First-principles data

Crystal; System; Theory; Remark; Result
clean rhodium (111) surface; reaction SiH4 → SiH3* + H* (dissociative adsorption), 0.99 nm² slab cell; RPBE//r2SCAN+rVV10; "not checked against measurements; its electronic state is in doubt; other bonds change too; r2SCAN+rVV10's magnetism here may be an artefact"; reaction energy ΔE, separated reactants → product -2.47 eV
otherwise clean Si(001)-2×1, with one C atom in the nearest like top site that isn't bonded to the site; reaction Cl* + H* → HCl(g) (recombinative desorption) at the two atoms of one dimer (Si-Cl and Si-H), 2.36 nm² cell; r2SCAN+rVV10; not checked against measurements; reaction energy including product desorption 2.94 eV